Stillinger-Weber (force field) run on Zn2HgSeTe2 (No. 156) finished: bulk modulus = 54 GPa
PET-OMat-S (machine-learned potential) run on Ir3Co2Al5 (No. 12) finished: shear modulus (Hill average) = 91.54 GPa, Young's modulus (Hill average) = 238.9 GPa, Poisson's ratio (Hill average) = 0.305, longitudinal speed of sound in a polycrystal = 5.544 km/s, transverse speed of sound in a polycrystal = 2.937 km/s, elastic Debye temperature = 415.9 K
HSE06@PBE run on LuF3 (lutetium(III) fluoride) (No. 164), under uniaxial strain of -3.6% in the [0001] direction, other dimensions fixed finished: calculated band gap = 9.89 eV
r2SCAN run on EuSrAsI (No. 160), under +2.25% shear between [1-100] and [0001] finished: largest spin moment on one atom = 6.555 μB
r2SCAN run on SrCd2As2 (P-3m1) finished: volume = 26.0 Å³ per atom
PBE0@PBE run on WSSe, isolated sheet finished: calculated band gap = 3.00 eV
LDA run on ordered PtS0.5Se1.5 (No. 11) finished: density of states within about 0.4 eV of the Fermi level = 0.294 states/eV per atom, energy relative to the P2/m order = -1.969 meV/atom
PBEsol run on Al3As2Sb (P3m1) (remark: without LO-TO splitting) finished: highest zone-center phonon frequency = 367 cm⁻¹
PBEsol run on ordered MnSe0.75Te0.25, isolated sheet finished: lattice constant a = 3.631 Å, lattice constant b = 6.997 Å, mean distance to the nearest neighbour = 2.365 Å, height between the outermost atoms = 3.326 Å
LDA run on CdFeO2 (No. 123) finished: net magnetic moment = 0.79 μB per atom
MACE-MPA-0 (machine-learned potential) run on HfZrGe2O8 (No. 82) finished: bulk modulus = 210 GPa
MACE-MPA-0 (machine-learned potential) run on Sr3GeS (No. 156) finished: formation energy = -0.87 eV per atom
PBEsol run on GaCrP (No. 189) finished: lattice constant a = 6.351 Å, lattice constant c = 3.289 Å, density = 6.622 g/cm³, mean distance to the nearest neighbour = 2.399 Å, shortest distance from Cr to its first shell of neighbours = 2.350 Å, longest distance from Cr to its first shell of neighbours = 2.367 Å
PET-MAD-S 1.6+D3(BJ) (machine-learned potential) run on Zr4CAs4 (No. 139), at a pressure of 0.5 GPa finished: volume = 25.7 Å³ per atom
PBEsol run on Ga5AlN6 (No. 8), under biaxial strain of -1.2% in the (001) plane finished: energy relative to the unstrained cell = 3.789 meV/atom, mean in-plane stress, positive in tension = -4.444 GPa
PBEsol run on CuAlCr4S8 (No. 216), at a pressure of 3 GPa finished: net magnetic moment = 0.85 μB per atom
PET-OMat-S (machine-learned potential) run on Ti3Ta2VN6 (Amm2) (remark: without LO-TO splitting) finished: highest zone-center phonon frequency = 694 cm⁻¹
PBE+D4 run on Li6MgCl8 (No. 225) finished: calculated band gap = 6.42 eV
PBEsol run on Fe2O3 (R-3c) finished: lattice constant a = 4.700 Å, lattice constant c = 13.21 Å, density = 6.295 g/cm³, mean distance to the nearest neighbour = 1.869 Å [experiment: Fe2O3 (haematite (α), R-3c): density = 5.3 g/cm³]
HSE06@PBE run on calcium magnesium disilicate diopside, under biaxial strain of +1% in the (001) plane finished: calculated smallest direct gap = 7.142 eV
HSE06@PBE run on ZrSnS4, sheet, +0.75% uniaxial strain in its plane, at right angles to a shortest lattice vector finished: electron affinity = 6.01 eV
PET-OMAD-S (machine-learned potential) run on NbWTe4, isolated sheet, ε_biax = +3% in plane (remark: without LO-TO splitting) finished: highest zone-center phonon frequency = 251 cm⁻¹
PBE+U run on ErEuPd8B2 (No. 191) finished: formation energy = -0.55 eV per atom
PET-OMAD-S+D3(BJ) (machine-learned potential) run on YSc4N5 (No. 71), (001) biaxial strain, ε∥ = +1.6%, ε⊥ = 0 finished: energy relative to the unstrained cell = 9.151 meV/atom, mean in-plane stress, positive in tension = 7.618 GPa